Relaxed structures from a DFT study of these cases:
- an N vacancy with added 2 F near the interface of Al2O3 on Al0.25Ga0.75N(0001)
- an N vacancy near the interface of Al2O3 on Al0.25Ga0.75N(0001)

They can include metastable forms and reference structures, such as a clean host or a free molecule. Learned potentials proposed many of the starting structures, and made any amorphous part.

A periodic cell (Al71F2Ga56H4N74O79, charge -2, net moment 1 μB), relaxed in r2SCAN:
286
Lattice="11.4785 0 0 -0.4415 11.47 0 -0.3357 -0.4538 23.5157" pbc="T T T"
N 3.502 0.888 0.01
N 5.583 3.184 0.028
N 8.73 2.404 0.142
N 2.534 4.005 0.12
N 10.957 4.803 0.108
N 7.849 5.504 0.055
N 0.805 10.097 0.055
N 0.366 1.689 0.189
N 4.715 6.299 0.194
N 6.926 8.602 0.177
N 3.958 9.339 0.25
N 6.545 0.172 0.31
N 1.746 7.091 0.275
N 10.048 7.853 0.322
N 9.121 10.929 0.324
Al 5.183 1.465 0.724
Ga 2.191 2.183 0.728
Ga 10.487 3.013 0.746
Ga 7.358 3.728 0.684
Ga 4.327 4.473 0.764
Ga 1.228 5.264 0.807
Ga 9.58 6.008 0.809
Ga 6.545 6.772 0.777
Al 3.495 7.584 0.847
Ga 2.571 10.631 0.763
Ga 10.966 11.349 0.807
Al 8.293 0.728 0.878
Ga 0.363 8.361 0.856
Ga 8.674 9.099 0.902
Al 5.674 9.845 0.859
N 5.19 1.404 2.664
N 2.173 2.179 2.698
N 10.538 2.98 2.698
N 7.417 3.741 2.675
N 4.328 4.506 2.719
N 6.536 6.813 2.729
N 3.412 7.576 2.732
N 5.675 9.903 2.74
N 2.568 10.683 2.719
N 10.969 11.383 2.749
N 8.259 0.694 2.751
N 1.257 5.319 2.757
N 9.629 6.028 2.759
N 0.412 8.322 2.796
N 8.74 9.103 2.814
Al 6.524 0.192 3.334
Al 3.463 0.944 3.339
Ga 8.756 2.488 3.346
Ga 5.656 3.211 3.309
Ga 2.563 3.985 3.349
Ga 0.389 1.709 3.364
Ga 10.968 4.759 3.38
Ga 7.849 5.518 3.354
Ga 4.766 6.298 3.355
Al 1.7 7.06 3.382
Ga 10.088 7.821 3.389
Ga 6.968 8.593 3.409
Ga 3.883 9.382 3.359
Ga 0.832 10.131 3.413
Ga 9.187 10.903 3.396
N 6.562 0.181 5.225
N 3.442 0.912 5.249
N 0.352 1.734 5.324
N 8.82 2.491 5.299
N 5.678 3.242 5.256
N 2.571 3.986 5.301
N 10.957 4.721 5.339
N 7.84 5.568 5.304
N 4.821 6.337 5.31
N 1.692 7.054 5.279
N 10.067 7.859 5.338
N 3.862 9.412 5.309
N 9.212 10.847 5.345
N 7.018 8.577 5.357
N 0.871 10.149 5.362
Ga 8.325 0.692 5.914
Ga 5.221 1.449 5.872
Al 10.54 2.971 5.943
Ga 7.451 3.752 5.9
Ga 4.346 4.524 5.886
Ga 9.637 6.045 5.92
Al 6.558 6.823 5.911
Ga 3.455 7.606 5.929
Al 8.763 9.101 5.938
Ga 5.657 9.88 5.926
Ga -0.051 -0.069 5.982
Ga 2.146 2.196 5.977
Ga 1.254 5.27 5.957
Ga 0.38 8.351 5.955
Al 2.594 10.67 5.971
N 5.267 1.481 7.781
N 10.542 2.921 7.847
N 7.496 3.729 7.845
N 4.299 4.516 7.827
N 6.565 6.821 7.795
N 8.783 9.114 7.833
N -0.007 -0.037 7.944
N 8.353 0.719 7.862
N 1.289 5.245 7.936
N 9.658 6.037 7.86
N 3.463 7.654 7.878
N 0.386 8.35 7.903
N 5.61 9.88 7.871
N 2.629 10.669 7.88
N 2.119 2.236 7.957
Al 8.79 2.465 8.441
Ga 5.686 3.264 8.401
Ga 4.786 6.32 8.412
Ga 6.568 0.203 8.469
Al 0.378 1.71 8.545
Al 2.608 3.981 8.485
Ga 10.94 4.735 8.496
Ga 7.881 5.543 8.463
Ga 1.713 7.08 8.515
Ga 10.093 7.816 8.515
Ga 6.99 8.63 8.455
Al 3.879 9.406 8.526
Ga 9.242 10.897 8.51
Ga 0.88 10.129 8.585
Ga 3.559 0.996 8.674
N 8.787 2.485 10.321
N 5.647 3.311 10.331
N 4.792 6.281 10.325
N 6.53 0.205 10.401
N 2.669 4.015 10.414
N 7.845 5.542 10.41
N 6.955 8.69 10.387
N 3.85 9.392 10.426
N 0.267 1.725 10.485
N 10.893 4.711 10.468
N 1.714 7.055 10.489
N 10.069 7.763 10.465
N 0.879 10.02 10.55
N 9.249 10.887 10.459
Ga 5.033 1.509 10.808
Ga 7.423 3.721 10.899
Ga 1.232 5.26 10.89
Ga 8.297 0.698 11.031
Al 10.434 2.962 11.039
Al 4.429 4.565 10.988
Ga 6.528 6.858 10.959
Ga 3.528 7.568 11.017
Ga 8.755 9.116 11.013
Al 5.612 9.927 11.023
Ga -0.023 -0.179 11.208
Ga 1.908 2.431 11.176
Ga 9.558 6.012 11.178
Ga 0.336 8.256 11.156
Al 2.54 10.42 11.427
F 2.406 0.663 11.638
F 4.577 -0.048 12.039
H 8.356 0.751 12.568
O 7.346 3.371 12.737
O 4.817 4.833 12.718
O 1.097 5.107 12.715
O 4.591 2.252 12.752
O 6.644 7.19 12.752
O 3.877 7.385 12.827
O 9.058 8.939 12.843
O 5.52 9.67 12.763
O 10.375 3.03 12.87
O 9.06 6.076 13.032
O -0.273 10.737 13.026
O 1.773 2.657 13.051
O 0.206 7.916 13.075
O 2.487 10.271 13.223
Al 5.684 3.433 13.554
Al 8.18 7.597 13.56
Al 8.75 2.838 13.73
Al 0.426 3.709 13.725
Al 5.372 8.136 13.716
Al 4.258 10.57 13.72
Al 0.818 6.442 13.818
Al 3.966 5.925 13.869
Al 3.256 2.308 13.955
Al 10.557 9.204 13.967
Al 1.146 11.09 14.242
O 8.651 1.271 14.623
O -0.356 5.343 14.633
O 5.482 0.372 14.721
O 2.367 6.179 14.701
O 4.061 3.737 14.821
Al 9.327 5.672 14.829
O 6.998 8.451 14.775
O 3.02 0.827 14.949
O 4.38 9.229 14.894
O 5.107 6.668 14.969
O 9.609 7.567 15.025
O 0.417 0.771 15.083
O 6.605 2.913 15.058
O 9.007 3.915 15.065
O 9.434 10.178 15.134
O 0.653 9.63 15.2
Al 10.141 0.43 15.254
Al 6.979 1.056 15.368
O 0.811 3.365 15.444
O 7.537 5.812 15.566
Al 7.973 9.501 15.848
Al 6.505 7.18 16.045
Al 7.465 4.099 16.18
Al 4.442 0.757 16.258
Al -0.119 4.734 16.384
O 7.199 10.967 16.371
Al 0.529 1.911 16.543
Al 2.333 6.364 16.46
Al 4.329 3.908 16.573
Al 4.037 9.017 16.551
O 10.278 1.273 16.778
O 9.747 5.67 16.849
O 2.502 8.113 16.752
Al 0.962 9.104 16.821
O 0.722 6.144 16.939
Al 9.637 7.459 16.931
O 6.1 1.315 16.969
O 7.977 8.15 17.02
O 3.798 2.296 17.087
O 5.912 4.422 17.24
O 5.302 7.922 17.242
O 3.253 5.136 17.327
O 3.899 10.67 17.251
O 10.786 8.761 17.352
O -0.241 3.392 17.58
O 8.456 3.688 17.676
Al 7.116 0.28 17.879
Al 9.58 2.372 17.949
O 1.489 1.32 17.991
O 1.558 9.811 18.393
O 8.444 1.082 18.621
Al 9.063 5.231 18.572
Al 3.253 2.237 18.773
O 9.709 7.099 18.895
Al 5.055 7.579 18.961
Al 10.249 9.194 19.017
Al 1.497 -0.078 19.114
Al 5.875 4.54 19.062
O 5.863 10.705 19.054
O 2.086 3.583 19.206
O 8.653 10.018 19.208
Al 4.045 10.577 19.179
O -0.656 10.915 19.199
Al 0.255 3.337 19.347
Al 2.914 5.212 19.256
O 4.64 5.917 19.33
O 3.73 8.733 19.254
O 1.684 6.56 19.383
O 3.383 0.539 19.452
O 10.512 2.046 19.488
O 4.769 3.185 19.519
O 10.632 4.828 19.516
Al 1.939 8.364 19.542
Al 9.804 0.374 19.551
O 7.514 5.122 19.579
Al -0.187 6.563 19.7
Al 7.073 9.621 19.719
O 6.488 8.018 19.808
O 0.115 8.42 19.969
O 1.576 -0.336 21.021
O 6.706 1.996 21.204
O 0.534 3.501 21.221
O 3.031 5.028 21.176
O 3.972 10.537 21.172
O 9.261 0.52 21.278
O 3.399 2.202 21.433
Al 5.215 2.846 21.423
O 5.782 4.671 21.414
O 2.048 8.596 21.352
O 8.924 3.767 21.468
Al 7.581 5.048 21.52
O 10.818 6.285 21.464
O 7.207 9.692 21.49
Al 3.179 0.381 21.552
O 8.013 6.848 21.598
O 4.812 7.562 21.587
O 10 9.198 21.6
Al 0.468 9.522 21.633
Al 10.586 4.461 21.712
Al 8.324 2.038 21.765
Al 2.228 3.545 21.76
Al 4.458 5.812 21.843
Al 6.618 7.998 21.753
Al 3.671 8.934 21.905
Al 9.625 7.457 22.013
Al 8.729 10.396 22.025
H 0.029 1.211 22.682
H 6.239 -0.3 22.8
H 1.373 6.659 22.77

A periodic cell (Al71F2Ga56H4N74O79, net moment 1 μB), relaxed in r2SCAN:
286
Lattice="11.4785 0 0 -0.4415 11.47 0 -0.3357 -0.4538 23.5157" pbc="T T T"
N 3.484 0.879 0.018
N 5.572 3.169 0.034
N 8.713 2.394 0.143
N 2.522 3.991 0.124
N 10.938 4.792 0.11
N 7.832 5.49 0.06
N 0.791 10.083 0.06
N 0.348 1.678 0.191
N 4.707 6.282 0.192
N 6.916 8.587 0.181
N 6.53 0.159 0.31
N 1.729 7.072 0.268
N 10.029 7.839 0.327
N 3.943 9.323 0.253
N 9.103 10.914 0.325
Al 5.169 1.451 0.722
Ga 2.174 2.171 0.721
Ga 10.465 3.002 0.74
Ga 7.341 3.713 0.68
Ga 4.318 4.457 0.756
Ga 1.21 5.247 0.798
Ga 9.561 5.994 0.806
Ga 6.531 6.758 0.776
Al 3.481 7.563 0.833
Ga 0.347 8.339 0.842
Ga 2.558 10.614 0.755
Ga 10.945 11.333 0.794
Al 8.278 0.716 0.873
Ga 8.658 9.086 0.9
Al 5.663 9.829 0.851
N 5.169 1.379 2.669
N 2.148 2.156 2.698
N 10.508 2.96 2.695
N 7.397 3.716 2.677
N 4.312 4.479 2.714
N 6.519 6.785 2.731
N 3.393 7.539 2.719
N 5.663 9.878 2.734
N 2.548 10.653 2.718
N 10.941 11.362 2.735
N 8.241 0.674 2.75
N 1.232 5.293 2.75
N 9.606 6.002 2.76
N 0.388 8.289 2.781
N 8.722 9.08 2.815
Al 6.508 0.166 3.323
Al 3.44 0.917 3.326
Ga 0.354 1.686 3.338
Ga 8.73 2.466 3.349
Ga 5.638 3.187 3.302
Ga 2.545 3.97 3.327
Ga 4.75 6.267 3.346
Ga 3.874 9.341 3.321
Ga 10.944 4.735 3.375
Ga 7.828 5.489 3.356
Al 1.678 7.032 3.367
Ga 10.065 7.793 3.378
Ga 6.951 8.564 3.401
Ga 0.794 10.098 3.372
Ga 9.16 10.881 3.388
N 6.541 0.149 5.219
N 3.409 0.874 5.257
N 0.304 1.707 5.298
N 8.784 2.462 5.309
N 5.654 3.206 5.257
N 2.548 3.971 5.281
N 10.929 4.69 5.336
N 7.815 5.524 5.31
N 4.801 6.286 5.303
N 1.665 7.021 5.266
N 10.037 7.82 5.329
N 3.858 9.348 5.265
N 0.813 10.103 5.312
N 9.181 10.822 5.341
N 6.996 8.54 5.351
Ga 5.219 1.418 5.842
Ga 8.298 0.663 5.923
Ga 2.079 2.197 5.895
Al 10.503 2.944 5.947
Ga 7.418 3.717 5.923
Ga 4.327 4.482 5.892
Ga 1.223 5.243 5.947
Ga 9.607 6.01 5.92
Al 6.535 6.784 5.906
Ga 3.437 7.55 5.905
Ga 0.347 8.31 5.935
Al 8.741 9.069 5.927
Ga 5.641 9.844 5.905
Al 2.549 10.566 5.852
Ga -0.082 -0.098 5.958
N 2.575 10.521 7.737
N 5.205 1.419 7.792
N 4.282 4.452 7.835
N 6.543 6.78 7.791
N 8.767 9.083 7.822
N -0.033 -0.061 7.919
N 8.306 0.69 7.879
N 2.068 2.212 7.897
N 10.509 2.889 7.858
N 7.438 3.673 7.88
N 1.26 5.205 7.921
N 9.623 5.998 7.863
N 3.448 7.581 7.853
N 0.358 8.306 7.887
N 5.6 9.851 7.852
Ga 3.415 0.873 8.124
Ga 4.773 6.26 8.415
Ga 6.977 8.589 8.439
Ga 6.525 0.166 8.502
Al 8.76 2.431 8.473
Ga 5.63 3.188 8.47
Al 2.582 3.954 8.495
Ga 10.913 4.707 8.505
Ga 7.847 5.5 8.474
Ga 1.689 7.038 8.502
Ga 10.068 7.779 8.51
Al 3.878 9.33 8.46
Ga 0.831 10.085 8.544
Ga 9.215 10.867 8.501
Al 0.342 1.679 8.559
F 3.472 0.493 9.981
N 4.793 6.219 10.33
N 6.52 0.169 10.444
N 8.782 2.458 10.36
N 5.579 3.168 10.412
N 2.64 4.009 10.402
N 7.82 5.504 10.421
N 6.967 8.653 10.367
N 3.902 9.323 10.351
N 9.255 10.866 10.448
N 0.289 1.703 10.506
N 10.876 4.7 10.473
N 1.699 7.043 10.474
N 10.082 7.757 10.459
N 0.914 10.079 10.517
Ga 7.397 3.686 10.933
Ga 1.223 5.229 10.892
Al 4.388 4.514 11.021
Ga 6.515 6.831 10.971
Ga 3.524 7.533 10.966
Ga 8.76 9.096 11.003
Al 5.631 9.873 10.994
Ga 8.322 0.658 11.062
Al 10.452 2.949 11.066
Ga 0.359 8.281 11.148
Ga -0.026 -0.165 11.203
Ga 2.035 2.302 11.215
Ga 9.547 6.005 11.179
Al 2.664 10.492 11.197
Ga 5.241 1.409 11.274
O 4.234 0.031 12.157
H 8.306 0.694 12.599
O 1.121 5.088 12.721
O 5.58 9.795 12.746
O 7.377 3.449 12.789
O 4.769 4.856 12.759
O 6.616 7.255 12.751
O 3.873 7.488 12.782
O 9.051 8.964 12.833
O 4.815 2.264 12.921
O 10.41 3.042 12.893
O 9.04 6.117 13.022
F 2.122 10.108 12.974
O -0.326 10.814 13.041
O 1.834 2.597 13.125
O 0.2 7.929 13.052
Al 8.155 7.641 13.562
Al 5.74 3.553 13.692
Al 0.478 3.693 13.741
Al 5.355 8.26 13.69
Al 4.399 10.807 13.699
Al 8.79 2.908 13.774
Al 3.96 6.054 13.827
Al 0.821 6.452 13.797
Al 3.353 2.237 13.964
Al 10.533 9.211 13.965
Al 1.064 11.136 14.264
O 8.707 1.33 14.634
O -0.348 5.393 14.633
O 2.379 6.208 14.676
O 5.614 0.467 14.806
O 3.124 0.602 14.752
Al 9.343 5.73 14.812
O 6.976 8.544 14.773
O 4.266 9.384 14.787
O 4.133 3.654 14.872
O 5.079 6.801 14.944
O 9.598 7.615 15.013
O 6.704 2.981 15.135
O 9.059 3.984 15.105
O 9.447 10.215 15.137
O 0.444 0.807 15.158
O 0.667 9.638 15.172
Al 10.158 0.465 15.292
Al 7.083 1.16 15.465
O 0.798 3.397 15.473
O 7.52 5.87 15.537
Al 7.98 9.563 15.861
Al 6.501 7.248 16.028
Al 7.512 4.18 16.231
Al 4.554 0.747 16.319
Al -0.139 4.771 16.387
Al 2.34 6.368 16.446
O 7.271 11.047 16.429
Al 4.023 9.056 16.47
Al 0.514 1.966 16.602
Al 4.347 3.888 16.611
O 2.514 8.128 16.71
O 10.272 1.31 16.818
Al 0.965 9.104 16.807
O 9.732 5.72 16.863
O 0.726 6.175 16.929
Al 9.626 7.5 16.933
O 7.969 8.193 17.011
O 6.147 1.371 17.056
O 3.784 2.248 17.063
O 5.29 7.989 17.21
O 5.922 4.46 17.26
O 3.25 5.129 17.317
O 10.784 8.788 17.344
O 3.94 10.672 17.257
O -0.242 3.435 17.608
O 8.476 3.73 17.713
Al 7.151 0.313 17.953
O 1.498 1.345 18.022
Al 9.588 2.409 18.001
O 1.563 9.812 18.377
Al 9.064 5.277 18.603
O 8.462 1.132 18.693
Al 3.219 2.221 18.76
O 9.708 7.137 18.916
Al 5.047 7.6 18.928
Al 10.251 9.208 19.018
Al 1.506 -0.082 19.119
Al 5.868 4.563 19.082
O 5.876 10.711 19.081
O 2.086 3.594 19.211
O 8.658 10.038 19.22
Al 4.062 10.573 19.195
O -0.647 10.926 19.201
Al 2.912 5.221 19.254
O 4.629 5.94 19.322
O 3.729 8.742 19.277
Al 0.263 3.369 19.371
O 1.68 6.571 19.382
O 3.387 0.528 19.456
O 10.545 2.063 19.519
O 4.749 3.195 19.498
O 10.624 4.855 19.545
Al 1.942 8.373 19.545
Al 9.83 0.394 19.578
O 7.509 5.145 19.596
Al -0.183 6.587 19.719
Al 7.082 9.608 19.718
O 6.479 8.012 19.795
O 0.119 8.441 19.974
O 1.575 -0.342 21.027
O 6.694 1.99 21.202
O 0.536 3.526 21.236
O 3.027 5.032 21.178
O 3.975 10.538 21.191
O 9.273 0.523 21.302
O 3.395 2.197 21.435
Al 5.202 2.84 21.4
O 5.771 4.664 21.4
O 2.044 8.591 21.361
O 8.914 3.765 21.472
Al 7.572 5.044 21.52
O 10.821 6.301 21.483
O 7.204 9.677 21.492
Al 3.176 0.375 21.554
O 8.004 6.842 21.607
O 4.813 7.558 21.6
O 9.996 9.195 21.61
Al 0.464 9.516 21.632
Al 10.575 4.472 21.708
Al 6.61 7.988 21.749
Al 8.313 2.035 21.762
Al 2.229 3.547 21.76
Al 4.454 5.811 21.839
Al 3.668 8.927 21.902
Al 9.612 7.459 22.017
Al 8.72 10.389 22.023
H 0.01 1.204 22.684
H 6.222 -0.312 22.8
H 1.355 6.639 22.763

A periodic cell (Al71F2Ga56H4N74O79, charge +1), relaxed in r2SCAN:
286
Lattice="11.4785 0 0 -0.4415 11.47 0 -0.3357 -0.4538 23.5157" pbc="T T T"
N 3.487 0.882 0.017
N 5.575 3.172 0.036
N 8.715 2.396 0.147
N 2.526 3.994 0.126
N 10.94 4.794 0.112
N 7.836 5.491 0.063
N 0.796 10.087 0.058
N 0.35 1.681 0.191
N 4.711 6.283 0.192
N 6.917 8.589 0.182
N 6.531 0.161 0.311
N 1.73 7.073 0.264
N 10.031 7.842 0.327
N 3.944 9.323 0.252
N 9.106 10.917 0.328
Al 5.17 1.454 0.721
Ga 2.175 2.173 0.716
Ga 10.466 3.004 0.739
Ga 7.344 3.715 0.68
Ga 2.56 10.617 0.749
Ga 4.321 4.459 0.757
Ga 1.212 5.248 0.795
Ga 9.562 5.997 0.804
Ga 6.534 6.76 0.773
Al 3.481 7.562 0.827
Ga 0.349 8.343 0.835
Al 5.663 9.832 0.848
Ga 10.948 11.337 0.791
Al 8.277 0.717 0.874
Ga 8.659 9.09 0.896
N 5.162 1.383 2.672
N 2.141 2.159 2.699
N 10.501 2.961 2.697
N 7.389 3.717 2.684
N 4.308 4.479 2.719
N 1.226 5.292 2.75
N 6.513 6.79 2.732
N 3.387 7.539 2.714
N 5.657 9.885 2.734
N 2.541 10.656 2.718
N 10.932 11.366 2.736
N 8.23 0.677 2.756
N 9.598 6.003 2.76
N 0.381 8.29 2.776
N 8.714 9.085 2.815
Al 6.496 0.172 3.325
Al 3.432 0.921 3.319
Ga 0.348 1.689 3.334
Ga 8.724 2.467 3.348
Ga 5.631 3.187 3.305
Ga 2.539 3.971 3.322
Ga 7.82 5.492 3.349
Ga 4.744 6.27 3.338
Ga 3.868 9.341 3.306
Ga 10.937 4.736 3.367
Al 1.671 7.033 3.355
Ga 10.055 7.796 3.366
Ga 6.942 8.57 3.394
Ga 0.783 10.1 3.358
Ga 9.151 10.885 3.383
N 6.516 0.162 5.232
N 3.393 0.876 5.258
N 0.293 1.709 5.302
N 8.771 2.463 5.317
N 5.638 3.204 5.272
N 2.536 3.972 5.284
N 10.914 4.688 5.333
N 7.797 5.53 5.308
N 4.788 6.292 5.301
N 1.651 7.021 5.256
N 10.014 7.822 5.321
N 3.845 9.348 5.252
N 0.788 10.103 5.3
N 9.16 10.83 5.346
N 6.977 8.55 5.351
Al 2.528 10.561 5.82
Ga 11.379 -0.096 5.946
Ga 8.275 0.669 5.923
Ga 5.187 1.422 5.857
Ga 2.068 2.198 5.888
Al 10.49 2.945 5.943
Ga 7.407 3.723 5.913
Ga 4.313 4.491 5.882
Ga 1.206 5.245 5.929
Ga 9.592 6.011 5.903
Al 6.519 6.795 5.896
Ga 3.42 7.554 5.886
Ga 0.325 8.306 5.906
Al 8.721 9.074 5.918
Ga 5.62 9.851 5.894
N 2.536 10.496 7.693
N 5.149 1.432 7.844
N 4.268 4.471 7.835
N 9.603 5.994 7.849
N 6.523 6.803 7.789
N 3.423 7.586 7.843
N 8.739 9.092 7.821
N -0.059 -0.06 7.922
N 8.264 0.696 7.897
N 2.055 2.215 7.906
N 10.495 2.884 7.867
N 7.427 3.685 7.876
N 1.236 5.208 7.909
N 0.32 8.285 7.857
N 5.565 9.87 7.855
Ga 3.364 0.841 8.139
Ga 4.754 6.282 8.399
Ga 6.948 8.615 8.431
Al 3.841 9.336 8.429
Ga 6.479 0.179 8.501
Al 0.334 1.676 8.546
Al 8.74 2.439 8.468
Ga 5.622 3.222 8.453
Al 2.563 3.969 8.466
Ga 10.892 4.709 8.492
Ga 7.827 5.52 8.453
Ga 1.663 7.04 8.473
Ga 10.034 7.774 8.488
Ga 0.782 10.052 8.506
Ga 9.185 10.875 8.491
F 2.939 0.206 9.916
N 4.773 6.272 10.322
N 3.841 9.354 10.341
N 8.77 2.466 10.364
N 5.652 3.317 10.399
N 2.623 4.069 10.376
N 7.808 5.572 10.405
N 10.011 7.743 10.438
N 6.915 8.724 10.369
N 9.206 10.891 10.447
N 6.415 0.215 10.48
N 0.317 1.693 10.527
N 10.855 4.7 10.473
N 1.669 7.059 10.452
N 0.748 9.952 10.491
Ga 7.452 3.78 10.934
Ga 1.191 5.274 10.873
Al 4.387 4.579 10.996
Ga 6.493 6.889 10.956
Ga 3.487 7.548 10.966
Ga 8.725 9.11 10.998
Al 5.554 9.901 11.002
Ga 8.295 0.674 11.074
Al 10.436 2.947 11.07
Ga 0.266 8.21 11.139
Al 2.456 10.356 11.098
Ga -0.067 -0.204 11.196
Ga 1.896 2.514 11.211
Ga 9.52 6.017 11.18
F 3.55 1.696 11.274
Ga 5.447 1.652 11.268
H 8.216 0.681 12.607
O 1.15 5.056 12.705
O 6.586 7.372 12.721
O 5.29 9.928 12.735
O 7.394 3.447 12.777
O 4.746 4.771 12.754
O 3.849 7.468 12.774
O 9.067 8.973 12.818
O 2.579 10.8 12.815
O 10.423 3.015 12.891
O 8.998 6.123 13.013
O 0.223 7.899 13.047
O -0.25 10.756 13
O 4.986 2.037 13.054
O 1.892 2.564 13.096
Al 8.145 7.666 13.56
Al 5.782 3.499 13.719
Al 0.487 3.678 13.745
Al 5.294 8.315 13.702
Al 8.79 2.884 13.795
Al 3.982 6.033 13.821
Al 0.849 6.42 13.799
Al 4.13 10.785 13.864
Al 3.408 2.227 14
Al 10.57 9.203 13.958
Al 1.144 11.174 14.179
O 8.728 1.289 14.613
O -0.345 5.364 14.597
O 2.403 6.177 14.675
Al 9.342 5.729 14.804
O 6.964 8.586 14.759
O 5.617 0.339 14.885
O 3.188 0.661 14.893
O 4.195 3.624 14.875
O 5.108 6.793 14.909
O 4.191 9.314 14.858
O 9.612 7.615 14.988
O 0.48 0.817 15.089
O 6.764 2.936 15.132
O 9.083 3.974 15.099
O 0.769 9.662 15.113
O 9.489 10.206 15.12
Al 10.198 0.458 15.275
Al 7.095 1.092 15.466
O 0.847 3.391 15.456
O 7.524 5.856 15.511
Al 8.013 9.562 15.856
Al 6.515 7.248 16.012
Al 7.538 4.164 16.236
Al 4.584 0.751 16.384
Al -0.134 4.757 16.369
Al 2.347 6.358 16.449
O 7.328 11.042 16.45
Al 0.561 1.954 16.582
Al 4.373 3.889 16.629
Al 4.026 9.038 16.559
O 2.513 8.108 16.746
O 10.321 1.304 16.793
O 9.739 5.712 16.83
Al 0.995 9.132 16.776
O 0.723 6.167 16.889
Al 9.656 7.492 16.924
O 7.99 8.175 16.98
O 6.19 1.365 17.071
O 3.828 2.265 17.103
O 5.31 7.954 17.218
O 5.953 4.451 17.259
O 3.268 5.127 17.312
O 10.809 8.803 17.299
O 3.967 10.667 17.308
O -0.21 3.428 17.59
O 8.51 3.72 17.707
Al 7.193 0.31 17.971
O 1.537 1.336 17.997
Al 9.632 2.401 17.986
O 1.577 9.82 18.361
Al 9.082 5.272 18.59
O 8.507 1.135 18.69
Al 3.252 2.23 18.789
O 9.733 7.136 18.874
Al 5.07 7.588 18.943
Al 10.282 9.222 18.982
Al 1.532 -0.077 19.108
Al 5.891 4.559 19.089
O 5.912 10.716 19.1
O 2.105 3.595 19.213
O 8.686 10.033 19.211
Al 4.096 10.578 19.229
O -0.623 10.933 19.181
Al 2.926 5.224 19.26
O 4.646 5.93 19.323
O 3.749 8.741 19.265
Al 0.284 3.381 19.365
O 1.69 6.57 19.363
O 3.407 0.532 19.473
O 10.587 2.062 19.509
O 4.775 3.195 19.513
O 10.642 4.859 19.523
Al 1.954 8.376 19.523
Al 9.864 0.4 19.586
O 7.531 5.144 19.59
Al -0.172 6.591 19.708
Al 7.114 9.602 19.723
O 6.503 8.009 19.799
O 0.128 8.443 19.953
O 1.585 -0.341 21.021
O 6.705 1.986 21.208
O 0.548 3.54 21.233
O 3.037 5.038 21.179
O 3.988 10.534 21.197
O 9.295 0.526 21.304
O 2.051 8.591 21.345
O 3.403 2.204 21.436
Al 5.216 2.841 21.407
O 5.788 4.668 21.402
O 8.927 3.765 21.471
Al 7.587 5.045 21.519
O 10.823 6.303 21.47
O 7.228 9.674 21.495
Al 3.183 0.378 21.552
O 8.015 6.842 21.608
O 4.823 7.559 21.595
O 10.016 9.198 21.616
Al 0.474 9.518 21.624
Al 10.584 4.474 21.711
Al 8.324 2.035 21.764
Al 2.238 3.554 21.761
Al 4.467 5.811 21.839
Al 6.622 7.99 21.752
Al 3.672 8.922 21.902
Al 9.622 7.464 22.016
Al 8.739 10.392 22.026
H 0.01 1.208 22.685
H 6.224 -0.307 22.801
H 1.355 6.637 22.759
